| Formula | Space group | Case | Functional | Remark | Highest optical phonon frequency at Γ [cm⁻¹] | experimental value |
|---|---|---|---|---|---|---|
| clausthalite (PbSe) | - | - | MS2 | without LO-TO splitting | 55 | zone-centre TO phonon 44 cm⁻¹ (300 K) |
| cubic RuCu2 | #225 | - | PET-OMat-S (machine-learned potential) | without LO-TO splitting | 210 | - |
| InGaSSe | - | sheet | LDA | without LO-TO splitting | 325 | - |
| MgZn2O3 | Imm2 | +1% biaxial strain in the (001) plane | PBE | without LO-TO splitting | 519 | - |
| rhombohedral GaAl | #166 | -1% biaxial strain in the (0001) plane | PET-OMAD-S (machine-learned potential) | without LO-TO splitting | 247 | - |
| trigonal Zn4GeSiO8 | #156 | - | SevenNet-l3i5 (machine-learned potential) | without LO-TO splitting | 867 | - |
| CdCl2-type NiCl2 | #166 | - | LDA | without LO-TO splitting | 284 | - |
| monoclinic WMoO6 | #4 | - | PET-OMAD-S (machine-learned potential) | without LO-TO splitting | 1003 | - |